First-principles data

Within HSE06 hybrid DFT, Tl$_{2}$C$_{2}$O$_{5}$ (C2/c) is found to have a calculated least direct gap of 4.39 eV.
CuBTe2 (I-42d) was studied in HSE06 hybrid DFT, where its calculated least direct gap equals 1.89 eV.
Within HSE06 hybrid DFT, Sn$_{2}$Tl$_{2}$S$_{5}$ (C2/c) is found to have a calculated least direct gap of 2.20 eV. Experimentally, Sn2Tl2S5 (C2/c) has a band gap of 1.17 eV.
RbLuSe2 (P63mc) was studied in HSE06 hybrid DFT, where its calculated least direct gap equals 3.41 eV.